When the iridium interstitial in monoclinic hafnia [No. 14] (defect charge of +3) is calculated with r²SCAN (remark: such values missed their lab check, which had only other elements; the frozen core may make Hf's shifts 10 to 20% too large), the initial-state EB(defective) − EB(pristine) for Hf 4f, averaged over 2 atoms 2.6 Å from the defect center is 0.58 eV, the initial-state EB(defective) − EB(pristine) for Hf 4f, averaged over 2 atoms 3.0 Å from the defect center is 0.80 eV and the initial-state EB(defective) − EB(pristine) for Hf 4f, averaged over 2 atoms 3.3 Å from the defect center is 0.55 eV.